Computed values

tetragonal Ni₃P(110) contact to cubic RaF₂(110) by r2SCAN+rVV10 with HSE06 band edges (remark: this method failed a lab check: a barrier's change between two metals on one substrate) => n-type Schottky barrier 2.80 eV, p-type Schottky barrier 5.00 eV
cubic LaMg(110)/hexagonal Hf(0001), fit 4 by r2SCAN+rVV10 => work of separation W_sep 2.56 J m⁻², smallest cross-interface atomic separation 2.98 Å, Φ(film) − Φ(substrate) -1.23 eV
cubic BP(110) on a cubic BeSe(110) substrate by r2SCAN+rVV10 with HSE06 band edges => valence band offset (film relative to the substrate) 0.941 eV, conduction band offset (film relative to the substrate) -0.444 eV
P63/mmc C(0001) on P42/mnm TiO2(110) by r2SCAN+rVV10 => smallest cross-interface atomic separation 2.96 Å, interface dipole Δ -1.08 eV